Computed values

compound	space group	method	result
CsTl2NpBr8	P2/m	r²SCAN+U	avg. Bader vol. (Cs) 39.5 Å³; avg. Bader vol. (Tl) 32.0 Å³; avg. Bader vol. (Np) 19.7 Å³; avg. Bader vol. (Br) 42.0 Å³
Ca2InBi5	Cmmm	r²SCAN+rVV10	avg. Bader vol. (Ca) 15.2 Å³; avg. Bader vol. (In) 27.9 Å³; avg. Bader vol. (Bi) 35.4 Å³
YbCuGe	P63/mmc	DFT (r2SCAN)	avg. Bader vol. (Yb) 15.9 Å³; avg. Bader vol. (Cu) 17.1 Å³; avg. Bader vol. (Ge) 24.3 Å³
HfCuAg	P4/nmm	DFT (r2SCAN)	avg. Bader vol. (Hf) 14.8 Å³; avg. Bader vol. (Cu) 16.0 Å³; avg. Bader vol. (Ag) 19.2 Å³
NiRh4CuAl2	P4/mmm	DFT (r2SCAN)	avg. Bader vol. (Ni) 10.2 Å³; avg. Bader vol. (Rh) 18.0 Å³; avg. Bader vol. (Cu) 10.4 Å³; avg. Bader vol. (Al) 5.3 Å³
YFe3Ge2	P63/mmc	DFT (r2SCAN)	avg. Bader vol. (Y) 16.1 Å³; avg. Bader vol. (Fe) 13.0 Å³; avg. Bader vol. (Ge) 20.4 Å³
Ta2Fe3Pt4	C2/m	DFT (r2SCAN)	avg. Bader vol. (Ta) 12.8 Å³; avg. Bader vol. (Fe) 11.2 Å³; avg. Bader vol. (Pt) 18.3 Å³
C10H14CoN2O10P2	P21/c	r²SCAN+rVV10	avg. Bader vol. (N) 9.8 Å³; avg. Bader vol. (H) 4.1 Å³; avg. Bader vol. (Co) 9.1 Å³; avg. Bader vol. (C) 11.3 Å³; avg. Bader vol. (P) 3.2 Å³; avg. Bader vol. (O) 16.2 Å³
CsLiZrS3	Cmcm	DFT (r2SCAN)	avg. Bader vol. (Cs) 35.9 Å³; avg. Bader vol. (Li) 3.2 Å³; avg. Bader vol. (Zr) 12.8 Å³; avg. Bader vol. (S) 32.0 Å³
LaIrPO	P4/nmm	DFT (r2SCAN)	avg. Bader vol. (La) 19.1 Å³; avg. Bader vol. (Ir) 18.9 Å³; avg. Bader vol. (P) 18.4 Å³; avg. Bader vol. (O) 13.1 Å³
MgMoRu2	Fm-3m	DFT (r2SCAN)	avg. Bader vol. (Mg) 4.7 Å³; avg. Bader vol. (Mo) 14.6 Å³; avg. Bader vol. (Ru) 19.3 Å³
HfNbMn4	P-3m1	DFT (r2SCAN)	avg. Bader vol. (Hf) 15.2 Å³; avg. Bader vol. (Nb) 17.0 Å³; avg. Bader vol. (Mn) 14.8 Å³